DFT results

* S-decorated asymmetric Σ75 (3 4̄ 0)/(2 1̄1 10) GB (52.2°) in fcc Cu, putative ground state, 4.17 solutes/nm²: GGA-PBEsol (remark: not checked against measurements; the solute changed the boundary's structure; a lower structure may exist) mean solute segregation energy relative to the most stable bulk Cu site (negative for binding) -0.95 eV
* Mn migration along the Ti-terminated Cu(111)/TiN(111) coincidence interface, periodic interface cell with 4:3 surface cells, 30° between the lattices, TiN strain -2.4% × -2.4%: RPBE (remark: the same calculation in r2SCAN missed its lab check; an idealized interface; may depend on the cell's width) E_segr vs the solute in its ground-state site in bulk Cu (<0 = bound) -0.05 eV
* O diffusion along the coincidence interface of Cu(111) with Ta-terminated WC-type TaN(0001), periodic interface cell with 4:3 surface cells, 30° between the lattices, TaN strain -0.6% × -0.6%: GGA-PBEsol (remark: the same calculation in r2SCAN missed its lab check; an idealized interface) E_segr vs the solute in its ground-state site in bulk Cu (<0 = bound) -2.74 eV